Simulation summary

| Formula | System | Functional | Remark | Result |
|---|---|---|---|---|
| Si₀.₅Ge₀.₅(100)(2×1) with one F per dimer atom | etch step (*Ge)2SiF2 + HF(g) → (*Ge)SiF3 + *GeH (HF breaking the Si-Ge back bond; once the site has reacted with 1 F2), four-coordinate silicon site, initial bond distances 1.58 and 1.59 Å to fluorine, 2.37 and 2.37 Å to germanium, 1.22 nm² cell | transition-state theory on HSE06-D3(BJ)//r2SCAN+rVV10 | r2SCAN+rVV10 missed its lab check on barriers; one random arrangement of the alloy | log10 of the rate of crossing the barrier in s⁻¹ (from the gas at 1 Torr, per free site, 25 °C) -15.2; log10 of the rate of crossing the barrier in s⁻¹ (from the gas at 1 Torr, per free site, 250 °C) -7.7; log10 of the rate of crossing the barrier in s⁻¹ (from the gas at 1 Torr, per free site, 600 °C) -3.6; log10 of the rate constant of crossing the barrier in s⁻¹ (from the adsorbed state, 25 °C) -11.6; log10 of the rate constant of crossing the barrier in s⁻¹ (from the adsorbed state, 250 °C) -1.5; log10 of the rate constant of crossing the barrier in s⁻¹ (from the adsorbed state, 600 °C) 4.0 |
| Ge(100)-(2×1), with one H on each dimer atom | etch step (*Ge)2(*GeH)GeH + HF(g) → (*Ge)2GeHF + *GeH2 (HF breaking the Ge-Ge dimer bond), 1.28 nm² cell | transition-state theory on HSE06-D3(BJ)//r2SCAN+rVV10 | r2SCAN+rVV10 missed its lab check on barriers | log10 of the rate of crossing the barrier in s⁻¹ (from the gas at 1 Torr, per free site, 25 °C) -18.3; log10 of the rate of crossing the barrier in s⁻¹ (from the gas at 1 Torr, per free site, 250 °C) -9.0; log10 of the rate of crossing the barrier in s⁻¹ (from the gas at 1 Torr, per free site, 600 °C) -3.9; log10 of the rate constant of crossing the barrier in s⁻¹ (from the adsorbed state, 25 °C) -11.8 |
| (111)-oriented silicon in which every top surface atom carries one F atom | etch step (*Si)SiF3 + HCl(g) → *SiH + SiClF3(g) (HCl breaking the last Si-Si back bond; once the site has reacted with 2 F2), 1.15 nm² surface cell | transition-state theory on HSE06-D3(BJ)//r2SCAN+rVV10 | r2SCAN+rVV10 missed its lab check on barriers; a lower path may exist; an adsorbed atom starts beneath the surface; other bonds change too | log10 of the rate of crossing the barrier in s⁻¹ (from the gas at 1 Torr, per free site, 25 °C) -25.4; log10 of the rate of crossing the barrier in s⁻¹ (from the gas at 1 Torr, per free site, 250 °C) -13.3; log10 of the rate of crossing the barrier in s⁻¹ (from the gas at 1 Torr, per free site, 600 °C) -6.7 |
| amorphous SiO₂ surface bearing 4.1 OH per square nanometre | etch step (*O)SiF3 + H2O(g) → *OH + SiF3(OH)(g) (H2O breaking the last Si-O back bond; once the site has reacted with 1 HF), initial bond lengths at one Si site: Si–F 1.56, 1.57, 1.57 Å, Si–O 1.59 Å, cell area 1.45 nm² | transition-state theory on HSE06-D3(BJ)//r2SCAN+rVV10 | r2SCAN+rVV10 missed its lab check on barriers; a higher saddle may lie on the way; one patch of a glass that a learned potential made; one site of one small amorphous model; the surface is metastable, as it has a lower form | log10 of the rate of crossing the barrier in s⁻¹ (from the gas at 1 Torr, per free site, 250 °C) -2.1; log10 of the rate of crossing the barrier in s⁻¹ (from the gas at 1 Torr, per free site, 600 °C) -0.5; log10 of the rate constant of crossing the barrier in s⁻¹ (from the adsorbed state, 25 °C) -6.4; log10 of the rate constant of crossing the barrier in s⁻¹ (from the adsorbed state, 250 °C) 1.6; log10 of the rate constant of crossing the barrier in s⁻¹ (from the adsorbed state, 600 °C) 5.8 |